Computed values

Fe2HgS4 (I-42m) was studied in DFT-r2SCAN, where its total magnetic moment per atom equals 0.00 μB per atom.
antifluorite Rb2O (Fm-3m) was studied in AFQMC on cohesion (with the RPA's size correction), where its E_coh (AFQMC) equals 2.54 eV per atom and its proportion of the cohesion energy arising from correlation effects equals 64 %. Measurements on it find a cohesive energy of 177.8 kcal/mol (atomization energy per formula unit).
Within r2SCAN+rVV10, lead dioxide (Pnma) is found to have a K_0 of 52 GPa. Experimentally, it has a bulk modulus of 225 GPa (PbCl2 type).
Within r2SCAN+rVV10, LaCs3Sb2 (Ibam) is found to have a total magnetic moment per atom of 0.00 μB per atom.
Within vdW-DF3-opt2, magnesium sulfite (R-3) is found to have a calculated band gap of 4.39 eV.
Within DFT-HSE06, CsLa2GaO5 (I4/mcm) is found to have a cell volume per atom of 15.8 A^3/atom.
AuAgLa2 (Fm-3m) was studied in DFT-PBE, where its cell volume per atom equals 27.5 A^3/atom.
CaEu2Te3 (P6322) was studied in DFT-r2SCAN (remark: the magnetic order is undecided), where its maximum on-site magnetic moment equals 6.93 μ_B, its magnetization equals 0.77 T, its magnitude of the spin polarisation P at the Fermi energy equals 100 % and its energy gain of the FM state over the most stable alternative spin configuration equals 4 meV per magnetic atom.
Within DFT-PBEsol, Pt3MnO6 (Cmmm) is found to have a calculated band gap of 0.28 eV.
Within PBEsol+DMFT at 600 K with a fixed double counting, GaPd4Fe2Sb (R-3m) (double counting: fixed, kelvin: 600) is found to have a minimum of the magnetic-ion character at the VBM and at the CBM (DMFT, 0 if gapless or if the gap is set by a wide band) of 0.0 %.
Within r2SCAN+rVV10, AuAlSiTe4 (C2) is found to have a total magnetic moment per atom of 0.00 μB per atom.
CdLi2GeSe4 (Pmn2_1) was studied in DFT-r2SCAN, where its total magnetic moment per atom equals 0.00 μB per atom.